Computed values

Calculations on Li4SrAl (P6/mmm) with anisotropic Eliashberg theory in r2SCAN yield an anisotropic Migdal–Eliashberg critical temperature Tc calculated with r²SCAN of 0.7 K.

Calculations on Al1 N2 Zr3 (P6_3/mmc) with anisotropic Eliashberg theory in r2SCAN yield an anisotropic Migdal–Eliashberg critical temperature Tc calculated with r²SCAN of 1.4 K.

With anisotropic Eliashberg theory in r2SCAN, we obtain for Hf5Ga2C3 (R-3m) an anisotropic Migdal–Eliashberg critical temperature Tc calculated with r²SCAN of 0.2 K.

With anisotropic Eliashberg theory in r2SCAN, we obtain for NiIrSi (F-43m) an anisotropic Migdal–Eliashberg critical temperature Tc calculated with r²SCAN of 0.0 K.

Calculations on La2Zn5Ga3 (Ibam) with anisotropic Eliashberg theory in r2SCAN yield an anisotropic Migdal–Eliashberg critical temperature Tc calculated with r²SCAN of 0.0 K.

Calculations on N1 O1 Ti6 (P-31c) with anisotropic Eliashberg theory in r2SCAN yield an anisotropic Migdal–Eliashberg critical temperature Tc calculated with r²SCAN of 0.0 K.

With anisotropic Eliashberg theory in r2SCAN, we obtain for As2 Pd4 Sr1 (Cmmm) an anisotropic Migdal–Eliashberg critical temperature Tc calculated with r²SCAN of 2.9 K.

Calculations on Hf3ZrN4 (P63/mmc) with anisotropic Eliashberg theory in r2SCAN yield an anisotropic Migdal–Eliashberg critical temperature Tc calculated with r²SCAN of 4.3 K.

With anisotropic Eliashberg theory in r2SCAN, we obtain for Ta2V3Si (P63/mmc) an anisotropic Migdal–Eliashberg critical temperature Tc calculated with r²SCAN of 9.4 K.

With anisotropic Eliashberg theory in r2SCAN, we obtain for La1 Rh2 Si2 (I4/mmm) an anisotropic Migdal–Eliashberg critical temperature Tc calculated with r²SCAN of 1.1 K.

Calculations on Ag2 Au3 Ba3 (P-62m) with anisotropic Eliashberg theory in r2SCAN yield an anisotropic Migdal–Eliashberg critical temperature Tc calculated with r²SCAN of 0.0 K.

As measured, TaC (Fm-3m) has a superconducting temperature of 10.35 K (B1 (NaCl type), about 0% nonmetal vacancies). With anisotropic Eliashberg theory in r2SCAN, we obtain for rock salt TaC (Fm-3m) an anisotropic Migdal–Eliashberg critical temperature Tc calculated with r²SCAN of 11.5 K.